At the PBE+D3(BJ) level, orthorhombic In₂GaSb₂As (Imm2, No. 44) (remark: without LO-TO splitting) shows a highest zone-center phonon frequency of 238 cm-1.